{"compound": "anatase TiO2(001) ALD starting surface with 4.7 terminal hydroxyls (OH) per nm²", "system": "reaction OH* + aniline → NHPh* + H2O (surface group's replacement), 1.28 nm² cell", "method": "r2SCAN+rVV10", "d(H–O) at the TS (bond formed) [Å]": 1.14, "d(Ti–N) at the TS (bond formed) [Å]": 2.04, "transition-state interatomic distance of the N–H bond broken in the reaction [Å]": 1.37, "transition-state interatomic distance of the Ti–O bond broken in the reaction [Å]": 2.46, "lower bound on ν_imag at the transition state [1/cm]": 625}
{"compound": "amorphous Al2O3 with 7.2 OH per nm²", "system": "reaction C4H11O3Si* + H* → Si(nBu)(OH)3 at a full inhibitor layer of butyltrihydroxysilane (bound by Si(nBu)(OH)3 + OH* → SiC4H11O3* + H2O; 3.6 per nm²), 1.11 nm² cell", "method": "r2SCAN+rVV10", "remark": "one patch of a glass that a learned potential made; the slab has a lower form", "dTS(H–O) of the bond formed in the reaction [Å]": 1.17, "O–H separation at the saddle point for the bond that breaks [Å]": 1.28, "lower bound on ν_imag of the transition state [1/cm]": 629}
{"compound": "amorphous SiO2 with 4.1 OH per nm²", "system": "reaction C2H5O* + H* → EtOH at a full inhibitor layer of ethanol (bound by EtOH + OH* → C2H5O* + H2O; 3.4 per nm²), 1.45 nm² cell", "method": "r2SCAN+rVV10", "remark": "one patch of a glass that a learned potential made; the slab has a lower form", "dTS(H–O) of the bond formed in the reaction [Å]": 1.05, "dTS(O–Si) of the bond formed in the reaction [Å]": 2.05, "O–H separation at the saddle point for the bond that breaks [Å]": 1.46, "O–Si separation at the saddle point for the bond that breaks [Å]": 1.78, "lower bound on ν_imag of the transition state [1/cm]": 336, "Ea(with ZPE) − Ea(without ZPE) [eV]": -0.06}
{"compound": "TiN(111) ending in a complete oxygen layer at the would-be nitrogen sites, with every third O atom bonded to H", "system": "reaction RuCp2 → C10H9Ru* + H* (by C-H scission; RuCp2 = bis(cyclopentadienyl)ruthenium), 0.93 nm² cell", "method": "r2SCAN+rVV10", "remark": "a structure isn't fully relaxed", "dTS(H–O) of the bond formed in the reaction [Å]": 2.11, "dTS(C–O) of the bond formed in the reaction [Å]": 1.38, "C–H separation at the saddle point for the bond that breaks [Å]": 1.37, "lower bound on ν_imag of the transition state [1/cm]": 614}
{"compound": "a-Ta2O5 (4.7 OH/nm²)", "system": "reaction C3H9OSi* + H* → C3H10OSi at a full inhibitor layer of (dimethylamino)trimethylsilane (bound by SiMe3(NMe2) + H* → SiC3H9* + C2H7N; 3.9 per nm²), 1.27 nm² cell", "method": "r2SCAN+rVV10", "remark": "one patch of a glass that a learned potential made; the slab has a lower form", "dTS(H–O) of the bond formed in the reaction [Å]": 1.17, "O–H separation at the saddle point for the bond that breaks [Å]": 1.33, "shorter of the two scissile oxygen–tantalum bond distances at the transition state [Å]": 2.30, "oxygen–tantalum distance in the transition state for the longer of the two such bonds broken in the reaction [Å]": 2.38, "lower bound on ν_imag of the transition state [1/cm]": 1179, "Ea(with ZPE) − Ea(without ZPE) [eV]": -0.12}
{"compound": "amorphous HfO2 with 6.7 OH per nm²", "system": "reaction OH* + SiMe3(NHSiMe3) → hmds* + H2O (SiMe3(NHSiMe3) = hexamethyldisilazane), 1.19 nm² cell", "method": "r2SCAN+rVV10", "remark": "one patch of a glass that a learned potential made", "dTS(H–O) of the bond formed in the reaction [Å]": 1.16, "dTS(Hf–N) of the bond formed in the reaction [Å]": 2.44, "N–H separation at the saddle point for the bond that breaks [Å]": 1.36, "lower bound on ν_imag of the transition state [1/cm]": 942}
{"compound": "OH-terminated a-WO3 (4.1 OH/nm²) as a model for tungsten native oxide", "system": "reaction OH* + Hacac → acac* + H2O (Hacac = acetylacetone (enol)), 1.46 nm² cell", "method": "r2SCAN+rVV10", "remark": "one patch of a glass that a learned potential made", "dTS(H–O) of the bond formed in the reaction [Å]": 1.25, "dTS(W–O) of the bond formed in the reaction [Å]": 2.17, "O–H separation at the saddle point for the bond that breaks [Å]": 1.14, "lower bound on ν_imag of the transition state [1/cm]": 101}
{"compound": "Cu2O(100) with 5.6 bridging OH per nm² (a model of copper's native oxide)", "system": "reaction RuCp2 → C10H9Ru* + H* (by C-H scission, and then H2O leaves to the gas, taking the surface's OH with it; RuCp2 = bis(cyclopentadienyl)ruthenium), 1.43 nm² cell", "method": "r2SCAN+rVV10", "dTS(H–O) of the bond formed in the reaction [Å]": 1.33, "dTS(C–Cu) of the bond formed in the reaction [Å]": 1.95, "C–H separation at the saddle point for the bond that breaks [Å]": 1.35, "lower bound on ν_imag of the transition state [1/cm]": 1009, "zero-point vibrational energy (ZPVE) correction to the transition-state energy vs separated reactants [eV]": -0.17}
{"compound": "non-crystalline Si3N4 with 4.3 surface NH2 and 4.3 surface NH per square nanometer", "system": "reaction C2H3O2* + H* → AcOH at a full inhibitor layer of acetic acid (bound by AcOH + NH2* → C2H3O2* + NH3; 4.3 per nm²), 1.16 nm² cell", "method": "r2SCAN+rVV10", "remark": "one patch of a glass that a learned potential made; the saddle may be that of another motion; the slab has a lower form", "dTS(H–O) of the bond formed in the reaction [Å]": 0.99, "N–H separation at the saddle point for the bond that breaks [Å]": 2.53, "O–Si separation at the saddle point for the bond that breaks [Å]": 3.29, "lower bound on ν_imag of the transition state [1/cm]": 166, "Ea(with ZPE) − Ea(without ZPE) [eV]": 0.00}
{"compound": "hydroxylated bixbyite In2O3(111), with 3.4 bridging OH per nm²", "system": "reaction OH* + EtSH → SEt* + H2O (surface group's replacement), 1.78 nm² cell", "method": "r2SCAN+rVV10", "remark": "the saddle covers only a later part of the step", "d(H–O) at the TS (bond formed) [Å]": 0.97, "d(In–S) at the TS (bond formed) [Å]": 3.39, "transition-state interatomic distance of the S–H bond broken in the reaction [Å]": 2.55, "TS bond length of the shorter of the two In–O bonds that are cleaved [Å]": 2.45, "TS bond length of the longer of the two In–O bonds that are cleaved [Å]": 4.75, "lower bound on ν_imag at the transition state [1/cm]": 55}
{"compound": "(110)-oriented W with a (2×1) superstructure of O in threefold hollows (one O per two surface W atoms)", "system": "reaction aniline → C6H6N* + H* (by C-H scission, with the H going to the surface's O), 1.13 nm² cell", "method": "r2SCAN+rVV10", "dTS(H–O) of the bond formed in the reaction [Å]": 1.15, "C–H separation at the saddle point for the bond that breaks [Å]": 1.50, "lower bound on ν_imag of the transition state [1/cm]": 935}
{"compound": "AlN(0001), with NH2 on three in four of the top Al atoms and NH3 on the rest, carrying the product of N-H* + RuO4 → N-RuO3(OH)*", "system": "reaction RuO3(OH)* + H2 → (RuO3(OH)·H2)* (with its H-H bond parted), 1.00 nm² cell", "method": "r2SCAN+rVV10", "remark": "the polar slab has an unscreened field; the reference surface relaxed to a lower form; the surface rearranged as it relaxed", "H-O distance at the transition state (a bond that the reaction forms, shorter of two) [Å]": 1.54, "H-O distance at the transition state (a bond that the reaction forms, longer of two) [Å]": 1.55, "H-H distance at the transition state, for a bond that the reaction breaks [Å]": 0.85, "lower bound on ν_imag of the transition state [1/cm]": 865, "zero-point vibrational energy (ZPVE) correction to the transition-state energy vs separated reactants [eV]": 0.10}
{"compound": "hydroxylated monoclinic ZrO2(-111) with 4.5 bridging OH nm⁻²", "system": "reaction C4H9O2* + H2 → C4H10O2 + H* at a full inhibitor layer of butanal (bound by butanal + H* → C4H9O*; 3.0 per nm²), 1.33 nm² cell", "method": "r2SCAN+rVV10", "remark": "the reference surface relaxed to a lower form", "dTS(H–O) of the bond formed in the reaction [Å]": 1.15, "dTS(H–Zr) of the bond formed in the reaction [Å]": 2.03, "H-H distance at the transition state, for a bond that the reaction breaks [Å]": 1.07, "shorter of the two scissile oxygen–zirconium bond distances at the transition state [Å]": 2.34, "oxygen–zirconium distance in the transition state for the longer of the two such bonds broken in the reaction [Å]": 2.83, "lower bound on ν_imag of the transition state [1/cm]": 158}
{"compound": "Mo native oxide, modeled as a-MoO3 with 4.1 OH/nm²", "system": "reaction butanal → C4H7O* + H* (as an enolate), 1.46 nm² cell", "method": "r2SCAN+rVV10", "remark": "one patch of a glass that a learned potential made", "dTS(H–O) of the bond formed in the reaction [Å]": 1.43, "dTS(O–Mo) of the bond formed in the reaction [Å]": 1.99, "C–H separation at the saddle point for the bond that breaks [Å]": 1.33, "lower bound on ν_imag of the transition state [1/cm]": 1001}
{"compound": "La2O3(0001) (hexagonal, hydroxylated, 10.0 OH/nm²)", "system": "reaction aniline → NHPh* + H* (by N-H scission), 1.20 nm² cell", "method": "r2SCAN+rVV10", "remark": "the slab has a lower form; the surface has many forms, and lower ones may exist", "dTS(H–O) of the bond formed in the reaction [Å]": 1.12, "dTS(N–La) of the bond formed in the reaction [Å]": 2.87, "N–H separation at the saddle point for the bond that breaks [Å]": 1.43, "lower bound on ν_imag of the transition state [1/cm]": 133}
{"compound": "Ru(0001) (clean surface)", "system": "reaction C5HF6O2* + H2O → Hhfac + OH* at a full inhibitor layer of hexafluoroacetylacetone (enol) (bound by Hhfac → C5HO2F6* + ½ H2; 2.5 per nm²), 1.57 nm² cell", "method": "r2SCAN+rVV10", "dTS(H–O) of the bond formed in the reaction [Å]": 0.98, "O–H separation at the saddle point for the bond that breaks [Å]": 1.79, "O-Ru interatomic distance at the TS geometry (min. of 3 bonds broken in the reaction) [Å]": 2.01, "longest oxygen–ruthenium distance in the transition state among the 3 such bonds broken in the reaction [Å]": 3.08, "C-Ru interatomic distance at the TS geometry (min. of 3 bonds broken in the reaction) [Å]": 2.16, "longest carbon–ruthenium distance in the transition state among the 3 such bonds broken in the reaction [Å]": 2.35}